First-principles data

We ran DFT (r2SCAN) on NiCu2Zn3 (P4/mmm) and found that its E_f is -0.15 eV/atom. When Ag3Cu(110) (P4/mmm) (8.0 Å thin film) is calculated with r2SCAN+SOC, the workfunction is 4.16 eV. When InGaAl3P5 (Imm2) is calculated with hybrid DFT (HSE06), the theoretical smallest valence-to-conduction band gap at the same k-point is 2.266 eV. When a neutral Ga-site vacancy (4-fold site) in In2Ga4N5As (P3) (periodic cell with 36 atoms) is calculated with DFT (r2SCAN), the mean outward relaxation of the nearest neighbours around the defect is 0.223 Å and the largest displacement of a host atom is 0.235 Å. We ran DFT (r2SCAN) on Cs2GeF2BrCl3 (Fmm2) (remark: doubtful) and found that its hole effective mass (harmonic mean over directions) is 1.303 m0. When a neutral native In interstitial in Sr9In3O2 (P-3m1) (28-atom simulation cell, with respect to the elemental phases) is calculated with PET-OMat-S (machine-learned potential), the formation energy E_f is 2.06 eV. When ErOs2Si2(100) (I4/mmm) (6.2 Å thin film) is calculated with DFT (r2SCAN), the electronic DOS in a window of about ±0.2 eV centered on the Fermi energy is 1.274 states/eV per atom, the degree of spin polarisation around EF is -46.72 % and the largest on-site spin moment is 2.893 Bohr magnetons. When Y2FeNiGe4(010) (Amm2) (4.1 Å thin film) is calculated with hybrid DFT (HSE06) (remark: doubtful: the cells may differ in a second way, such as a distortion that only some of them made, so their differences needn't come from the stated change), the workfunction is 3.59 eV. We ran SevenNet-l3i5 (machine-learned potential) on TiPdGe (P-6m2) and found that its E_f is -0.62 eV/atom. We ran hybrid DFT (HSE06) on Cd4HgSe5(100) (I-4m2) (4.3 Å thin film) and found that its electron affinity is 3.70 eV. We ran DFT (PBEsol) on Rh3Cu4(110) (I4/mmm) (7.5 Å thin film) and found that its workfunction is 5.03 eV. When Ag4Al(100) (I4/m) (9.5 Å thin film) is calculated with DFT (r2SCAN), the mean nearest-neighbour distance is 2.791 Å, the film thickness t from the outermost nuclear positions is 8.725 Å and the separation of the closest pair of atoms is 2.763 Å. We ran r2SCAN+rVV10 on CoNiCu3(11-20) (R3m) (6.2 Å thin film) and found that its net spin moment is 0.52 Bohr magnetons per atom. We ran AM05 on CaLaO4(010) (Cm) (6.0 Å thin film) and found that its electronic DOS in a window of about ±0.2 eV centered on the Fermi energy is 1.112 states/eV per atom. We ran vdW-DF2 on an ultrathin sheet of LaHBr2 (P6_3/mmc) (3L) and found that its cleavage energy is 0.25 J/m2. We ran PET-OMat-S (machine-learned potential) on Ru3CuAl2(10-10) (P-3m1) (10.9 Å thin film) and found that its surface energy γ is 2.20 J/m2. When an Au-for-Cu substitution in Zr2CuS4 (I4_1/amd) (substituted fraction x = 1/4) is calculated with optPBE-vdW, the ΔE_sub is 1.07 eV. We ran DFT-LDA on a Br-for-Se substitution in RbAg3Se2 (P-3m1) (substituted fraction x = 1/12) and found that its net spin magnetic moment per cell is 0.996 Bohr magnetons and its largest on-site spin moment is 0.187 Bohr magnetons. When Ca2PtAu(010) (Amm2) (7.8 Å thin film) is calculated with hybrid DFT (HSE06), the electronic DOS in a window of about ±0.2 eV centered on the Fermi energy is 0.337 states/eV per atom. When C substituting for Zn in Cu2ZnGeTe4 (I-42m) (1 in 4) is calculated with DFT (r2SCAN), the cell parameter a is 6.054 Å, the c lattice constant is 11.59 Å, the average distance from the dopant site to its 4 nearest neighbors is 2.272 Å and the change in average atomic volume is -2.456 %. When RhCuSe4(100) (P2/m) (4.8 Å thin film) is calculated with r2SCAN+SOC, the electronic DOS in a window of about ±0.2 eV centered on the Fermi energy is 0.761 states/eV per atom. When ScZrPtPd (F-43m) is calculated with PET-OMAD-S (machine-learned potential) (remark: without LO-TO splitting), the top zone-centre optical mode is 222 cm⁻¹. We ran DFT (r2SCAN) on Sc3Pt4In(10-10) (R-3m) (5.3 Å thin film) and found that its mean nearest-neighbour distance is 2.645 Å, its film thickness t from the outermost nuclear positions is 3.994 Å and its separation of the closest pair of atoms is 2.525 Å. When Sn2Pb19S15Se6 (P1) (close pair) is calculated with BEEF-vdW (remark: doubtful: it includes the strain energy of another functional's geometry), the pair association energy (negative favors association) is -0.057 eV.